Task: estimate the hybrid DFT (HSE06) result for the (100) face of Li₃NbO₄ (trilithium niobate) (I4/mmm, No. 139) (6.1 Å film).
Answer: ionization energy 7.08 eV

Task: estimate the HSEsol result for the ordered Zr₂CTe₀.₅Se₀.₅(112̄0) surface (P6̄m2, No. 187) (5.2 Å film).
Answer: density of states within about 0.2 eV of the Fermi level 0.307 states/eV per atom

Task: estimate the rev-vdW-DF2 result for Sc substituting for Ti in 1T-TiSe2 (P-3m1) (1 in 9).
Answer: substitution energy -0.60 eV

Q: What does hybrid DFT (HSE06) give for the Fe₂CoPtB₂(110) surface (Fmm2, No. 42) (5.5 Å film) (remark: doubtful: it includes the strain energy of another functional's geometry)?
A: The surface energy is 1.97 J/m².

Task: estimate the vdW-DF3-opt1 result for the (010) surface of CaPb2Te3 (Immm) (16.0 Å film) (remark: doubtful: it includes the strain energy of another functional's geometry).
Answer: surface energy 0.37 J/m²

Q: What does PBEsol+DMFT give for Cu incorporated on the Co sublattice (Cu_Co) in Heusler TaCo₂Al (1 in 16)?
A: The largest lasting moment of a d shell in the paramagnet is 0.548 μB and the largest instantaneous moment of a d shell is 1.469 μB.

Task: estimate the r2SCAN+rVV10 result for a neutral missing Si atom (v_Si) in CaRuFeSi₂ (I4̄m2, No. 119) (25-atom cell) (remark: doubtful: the cells may be in different spin or electronic states, so their differences needn't come from the stated change).
Answer: density of states within about 0.4 eV of the Fermi level 0.573 states/eV per atom

Task: estimate the DFT (PBEsol) result for the Ti₂RuB₂(100) surface (P4/mbm, No. 127) (5.8 Å film).
Answer: work function 3.91 eV